Simulation summary

We ran transition-state theory on r2SCAN+rVV10 on the reaction Si-Si + HBr → Si-Br + H-Si of one molecule with one Si-Si bond in a-SiOₓ (x = 1.75, Si40O70 model) (attack at Si bearing 3 O and 1 Si, leaving Si bearing 3 O and 1 Si at 104°, 114° and 115° to the reacting bond, one 2.32 Å bond chosen for low transition-state energy) (remark: not checked against measurements; the glass is a bond-switching model; other bonds change too; may be several orders of magnitude too high; no tunnelling or back reaction) and found that its base-10 logarithm of the unimolecular rate constant in s⁻¹ for reaction of the pre-reactive complex at 25 °C is -7.5 and its reaction rate per bond at 25 °C in equilibrium with a gas reservoir at 1 bar (log10 of the value in s⁻¹) is -8.1.
When outward migration of N at the C54-phase TiSi2(131) surface with mixed Si/Ti termination (axis order a < b < c, 1.4 N·nm⁻², most stable subsurface site within the first 2.15 Å → most stable surface site) is calculated with rev-vdW-DF2 + harmonic transition-state theory (remark: not checked against measurements; almost no barrier, so only a formal rate), the log10 of the rate coefficient in 1/s at 200 °C is 12.9, the log10 of the rate coefficient in 1/s at 300 °C is 12.9 and the log10 of the rate coefficient in 1/s at 400 °C is 12.9.
When the reaction Si-CH3 + HBr → Si-Br + CH4 of one molecule with one Si-CH3 bond in Si22C22O33H66 supercell representing low-k OSG (SiCOH) with one terminal methyl per Si (single site chosen for a low-energy transition state: bond length 1.85 Å, Si under attack with 2 O and 2 C neighbors, departing C with 3 H and 1 Si neighbors and angles to the bond of 111°, 111° and 113°) is calculated with transition-state theory on r2SCAN+rVV10 (remark: not checked against measurements; the glass is a bond-switching model; may be several orders of magnitude too high; no tunnelling or back reaction), the base-10 logarithm of the unimolecular rate constant in s⁻¹ for reaction of the pre-reactive complex at 25 °C is -10.6 and the reaction rate per bond at 25 °C in equilibrium with a gas reservoir at 1 bar (log10 of the value in s⁻¹) is -12.8.
When bulkward diffusion of F at tetragonal-phase MoSi2(110) (Mo/Si termination) (1.9 F atoms/nm² coverage, out of the favoured surface site into the favoured site 2.15 to 4.3 Å below the surface) is calculated with r2SCAN+rVV10 + harmonic transition-state theory on rescaled rev-vdW-DF2 geometries and vibrations (remark: not checked against measurements; rough, as the saddle is mainly a motion of other atoms; the saddle leads to a state with a displaced host atom), the log10 of the rate coefficient in 1/s at 200 °C is -51.1, the log10 of the rate coefficient in 1/s at 300 °C is -40.2 and the log10 of the rate coefficient in 1/s at 400 °C is -32.5.